Sc<sub>3</sub>Co<sub>2</sub>Al<sub>4</sub> intermetallic (No. 174), neutral Co on the Al site (11-fold site), 27-site supercell by SOGGA => density of electronic states g(E) within roughly 0.4 eV on either side of the Fermi level 0.751 states/eV per atom, near-E<sub>F</sub> spin polarization -5.15 %, total magnetization of the cell 1.259 μ_B, largest atomic spin magnetic moment 0.548 μ_B
calcium rhodium nickel germanide (Ca<sub>2</sub>RhNiGe<sub>2</sub>) (No. 115), Ag replacing Rh, 1 out of 4 by HSE06 hybrid DFT => density of electronic states g(E) within roughly 0.4 eV on either side of the Fermi level 0.537 states/eV per atom
SrHOCl (P63mc), (11-20) surface, 4.1 Å film by r²SCAN+D4 => ionisation energy 6.5 eV
HfPd<sub>6</sub>Zn<sub>5</sub> intermetallic (No. 65) by DFT (PBEsol) => formation energy from the elements -0.6 eV per atom
D019 WIr<sub>3</sub> by rev-vdW-DF2 => density of electronic states g(E) within roughly 0.4 eV on either side of the Fermi level 0.545 states/eV per atom
(0001) hexagonal YH<sub>3</sub>O<sub>3</sub> surface, film thickness 5.2 Å by SCAN (remark: doubtful: it includes the strain energy of another functional's geometry) => specific surface energy 0.9 J m-2
InSiTe<sub>3</sub>, neutral vacancy on the Te sublattice in a sheet, 30-site supercell by r2SCAN meta-GGA (remark: doubtful) => electron affinity 4.4 eV
lithium copper oxide (Li<sub>5</sub>CuO<sub>4</sub>) (No. 12), neutral vacancy on the Li sublattice (site 2 of 3), relative to the pure elements, supercell of 40 atoms by SevenNet-0 (machine-learned potential) => energy of formation 3.0 eV
molybdenum phosphide (MoP<sub>2</sub>) (No. 36), Cr replacing Mo, 1 out of 12 by r2SCAN meta-GGA => substitutional energy 0.9 eV
Y6RhZn (C2/m), neutral Zn vacancy, 32-atom cell, from the pure elements by r2SCAN meta-GGA => energy of formation 0.8 eV
CoAgAl intermetallic (No. 107), (110) face, film thickness 8.2 Å by EV93 => work function φ 4.1 eV
NbCo intermetallic (No. 62) by MACE-MPA-0 (machine-learned potential) => mean atomic volume 14 Å3/atom
copper zinc oxide (Cu<sub>2</sub>ZnO<sub>3</sub>) (No. 59), (100) face, film thickness 7.8 Å by DFT (PBEsol) => specific surface energy 0.8 J m-2
zirconium aluminum antimonide (Zr<sub>5</sub>Al<sub>2</sub>Sb) (No. 69), Pb replacing Sb, 1 out of 4 by DFT-LDA => density of electronic states g(E) within roughly 0.4 eV on either side of the Fermi level 1.179 states/eV per atom
Cu8In3Sn (Cm), neutral In vacancy (next to 12 Cu, 1 In and 3 Sn), 36-atom cell by HISS => density of electronic states g(E) within roughly 0.4 eV on either side of the Fermi level 0.227 states/eV per atom
IrCo intermetallic (No. 141) by HSE06 hybrid DFT => magnetic moment per atom 0.9 μB/atom
chromium tungsten nitride (CrWN<sub>2</sub>) (No. 8), Ti replacing W, 1 out of 8 by r2SCAN meta-GGA => density of electronic states g(E) within roughly 0.4 eV on either side of the Fermi level 0.325 states/eV per atom, total magnetization of the cell 0.085 μ_B, largest atomic spin magnetic moment 2.872 μ_B
PdNi<sub>2</sub>Sn intermetallic (No. 123), In replacing Sn, dopant: In, 25% by r²SCAN+rVV10 => density of electronic states g(E) within roughly 0.4 eV on either side of the Fermi level 0.847 states/eV per atom
Sc4BiTe3 (I4/mmm) by SCAN => density of electronic states g(E) within roughly 0.4 eV on either side of the Fermi level 0.705 states/eV per atom
(110) Rb<sub>3</sub>TaSe<sub>2</sub>Po<sub>2</sub> surface (No. 42), film thickness 8.5 Å by HSE12 => calculated band gap 2.6 eV
FeCo<sub>3</sub>Ni<sub>8</sub> intermetallic (No. 162), Au replacing Ni (next to 3 Fe and 9 Ni), 1 out of 24 by r²SCAN+rVV10 => density of electronic states g(E) within roughly 0.4 eV on either side of the Fermi level 0.929 states/eV per atom, near-E<sub>F</sub> spin polarization -67.50 %, largest atomic spin magnetic moment 3.098 μ_B
Ti3NbMn4 (Pmmm), W substituting for Ti (14-fold site), 1 in 12 by DFT (PBEsol) => substitutional energy 0.0 eV
HfPt<sub>3</sub>Se<sub>6</sub>Te<sub>2</sub> (No. 156) by rev-vdW-DF2 => density of electronic states g(E) within roughly 0.4 eV on either side of the Fermi level 0.282 states/eV per atom
Ni<sub>2</sub>InSnBi<sub>2</sub> intermetallic (No. 132) by BEEF-vdW => density of electronic states g(E) within roughly 0.4 eV on either side of the Fermi level 0.509 states/eV per atom